First-principles data

r²SCAN + one-dimensional multiphonon theory with HSE06 coupling gives a substitutional Si impurity at the N site in hexagonal gallium nitride (spin-polarized, total moment 1 μB at charge state 0 and 0 μB at charge state -1) (remark: other routes probably dominate; such values missed their lab check badly, and real capture can be far faster) a direct multiphonon capture cross-section at 300 K (electron capture at charge 0) of 1e-20 cm².

DD-r²SCAN + one-dimensional multiphonon theory with HSE06 coupling predicts that Br on O's site in monoclinic HfO2 (P21/c) (on the O site with 3 Hf neighbours at a mean 2.08 Å, net spin 0 μB at charge +3 and 1 μB at charge +2) (remark: it has rearranged away from the named sites; a lower electronic state was found; one charge is never the lowest (negative U); from an extrapolated curve; other routes probably dominate; such values missed their lab check badly, and real capture can be far faster) has a direct multiphonon capture cross-section at 300 K (electron capture at charge +3) of 1e-17 cm².

r²SCAN + one-dimensional multiphonon theory with HSE06 coupling predicts that a substitutional Nb impurity at the Si site in low quartz (silica) (spin-polarized, total moment 0 μB at charge state +1 and 1 μB at charge state 0) (remark: the carrier changes its orbital on the way; from an extrapolated curve; other routes probably dominate; depends on where the coupling is taken; such values missed their lab check badly, and real capture can be far faster) has a direct multiphonon capture cross-section at 300 K (electron capture at charge +1) of 3.8e-15 cm².

HISS + one-dimensional multiphonon theory with HSE06 coupling predicts that an Ir interstitial in β-silicon nitride (spin-polarized, total moment 1 μB at charge state 0 and 0 μB at charge state -1) (remark: the carrier changes its orbital on the way; from an extrapolated curve; other routes probably dominate; such values missed their lab check badly, and real capture can be far faster) has a direct multiphonon capture cross-section at 300 K (hole capture at charge -1) of 1.9e-24 cm².

DD-r²SCAN + one-dimensional multiphonon theory with HSE06 coupling predicts that Ag on Ga's site in InGaZnO4 (P2/m) (with its cations ordered, net spin 0 μB at charge 0 and 1 μB at charge -1) (remark: other routes probably dominate; such values missed their lab check badly, and real capture can be far faster) has a direct multiphonon capture cross-section at 300 K (hole capture at charge -1) of 1.4e-19 cm².

DD-r²SCAN + one-dimensional multiphonon theory with HSE06 coupling predicts that a N interstitial in diamond cubic silicon (total magnetization (μB): 1 for q = 0, 0 for q = -1, metastable minimum for q = -1) (remark: such values missed their lab check badly, and real capture can be far faster) has a direct multiphonon capture cross-section at 300 K (electron capture at charge 0) of 4.6e-14 cm².

HISS + one-dimensional multiphonon theory with HSE06 coupling predicts that a B interstitial in 4H-silicon carbide (spin-polarized, total moment 1 μB at charge state 0 and 0 μB at charge state -1) (remark: one charge is never the lowest (negative U); such values missed their lab check badly, and real capture can be far faster) has a direct multiphonon capture cross-section at 300 K (electron capture at charge 0) of 1e-14 cm².

HSE06 + one-dimensional multiphonon theory gives Cr on a lattice site in germanium-I (spin-polarized, total moment 2 μB at charge state 0 and 3 μB at charge state -1) (remark: may be a broken-symmetry spin state; the carrier changes its orbital on the way; from an extrapolated curve; other routes probably dominate; such values missed their lab check badly, and real capture can be far faster) a direct multiphonon capture cross-section at 300 K (electron capture at charge 0) of 1.2e-18 cm², a direct multiphonon capture cross-section at 150 K (electron capture at charge 0) of 7.7e-21 cm², a direct multiphonon capture cross-section at 450 K (electron capture at charge 0) of 8.8e-18 cm², a direct multiphonon capture coefficient at 300 K (electron capture at charge 0) of 2.9e-11 cm³/s and an activation energy of the capture cross-section near 300 K (electron capture at charge 0) of 0.15 eV.